Simulation summary

compound	system	method	remark	initial-state Zn 1s core-level binding energy shift relative to the Zn average in the defect-free film [eV]	initial-state Zn 1s core-level binding energy shift relative to the same atom in the defect-free structure [eV]
amorphous InGaZnO4	Zn atom (bonded to 4 O; 2.77 Å from the defect) at an O vacancy (charge +2; the missing O was bonded to 1 Ga and 2 Zn; nearest metals Zn at 1.9 Å, Ga at 2.1 Å, Zn at 2.6 Å, Zn at 2.8 Å and Zn at 3.3 Å)	DFT (r2SCAN)	not checked against measurements; a learned potential made the glass; without the cell's charged background, about 0.2 eV higher per unit of positive charge; with the core hole its sign may differ	0.18	0.25